Computed values

tetragonal Ag2NiO2Se2Sr2 (#139) was studied in r2SCAN, where its net spin moment equals 0.00 μB per atom. Zr4NbZn3 (P4/mmm) was studied in r2SCAN, where its net spin moment equals 0.00 μB per atom. Within r²SCAN+rVV10, tetragonal intermetallic Ta3Be2 (#127) is found to have a net spin moment of 0.00 μB per atom. Within PBEsol, C54 TiSi2 (Fddd) is found to have a net spin moment of 0.00 μB per atom. Within rev-vdW-DF2, orthorhombic intermetallic Sr3Ir (#63) is found to have a net spin moment of 0.00 μB per atom. cubic Na2MoO4 (sodium molybdenum oxide) (#227) was studied in r2SCAN, where its net spin moment equals 0.00 μB per atom. monoclinic Tl3P11 (thallium phosphide) (#8) was studied in HSEsol, where its net spin moment equals 0.00 μB per atom. Within r2SCAN, orthorhombic intermetallic Ca2Ru2Al (#71) is found to have a net spin moment of 0.00 μB per atom. tetragonal CMg2Mn6N (#123) was studied in r2SCAN, where its net spin moment equals 1.46 μB per atom. cubic perovskite H3KMg was studied in r2SCAN, where its net spin moment equals 0.00 μB per atom. Within r2SCAN, orthorhombic Pd5AlSb (palladium aluminum antimonide) (#62) is found to have a net spin moment of 0.00 μB per atom. Within r2SCAN, full-Heusler Pd2ScSn is found to have a net spin moment of 0.00 μB per atom. Within r2SCAN, BaLa2O2 (P-3m1) is found to have a net spin moment of 0.00 μB per atom. Within r2SCAN, rhombohedral ordered Hf0.75Zr2.25O (#155) is found to have a net spin moment of 0.00 μB per atom. tetragonal intermetallic MoPd7 (#123) was studied in r2SCAN (remark: the magnetic order is undecided), where its net spin moment equals 0.00 μB per atom. Within r2SCAN, huntite-type B4Ga3O12Sm (remark: 4f moments left out) is found to have a net spin moment of 0.00 μB per atom.